Calculated properties

| Compound | System | Theory | Remark | Bond cleavage energy at 0 K [eV] |
|---|---|---|---|---|
| splitting of MgS(g) into atomic magnesium and atomic sulfur | - | PBE0-D3(BJ)//ωB97X-D3(BJ) | not checked against measurements | 2.09 |
| dissociation of gaseous Ge(NH$_2$) into Ge and NH$_2$ | - | r2SCAN-D4//ωB97X-D3(BJ) | not checked against measurements; an atom's spin-orbit lowering may be too small | 3.61 |
| gas-phase dissociation EtCp → C7H8 (SMILES CCC1=CC=C[C]1) + H | parent molecule: ethylcyclopentadienyl radical | B2GP-PLYP-D3(BJ)//ωB97X-D3(BJ) | not checked against measurements | 4.82 |
| cleavage of the BH(SiH$_3$)–H bond in gas-phase BH$_2$(SiH$_3$) | - | CCSD(T)//ωB97X-D3(BJ) | not checked against measurements | 4.29 |
| the gas-phase dissociation N2F2 → NF + NF | parent molecule: difluorodiazene | CCSD(T)//ωB97X-D3(BJ) | not checked against measurements | 3.93 |
| cleavage of the InHCl–F bond in gas-phase InHFCl | - | PBE0-D3(BJ)//ωB97X-D3(BJ) | not checked against measurements | 4.62 |
| cleavage of the SiCl$_2$I–F bond in gas-phase SiFCl$_2$I | - | CCSD(T)//ωB97X-D3(BJ) | not checked against measurements | 6.50 |
| cleavage of the GeO–H bond in gas-phase Ge(O)H | - | r2SCAN-D4//ωB97X-D3(BJ) | not checked against measurements | 0.85 |